TiZrGe2 in No. 59
functional: PET-OMat-S (machine-learned potential)
remark: without LO-TO splitting
top zone-centre optical mode: 287 cm-1

B1 SiC
functional: MS2
DOS within ~0.2 eV of E_F: 0.110 states/eV per atom

Sn3Ge3N8 in No. 146
functional: PBEsol
unit-cell edge length a: 10.06 angstrom
c: 6.248 angstrom
ρ: 6.245 g/cm^3
⟨d_NN⟩: 1.894 angstrom

MgTaNbO6 in P42nm
functional: PBEsol
hole effective mass m_h* harmonically averaged over directions: 1.969 m_0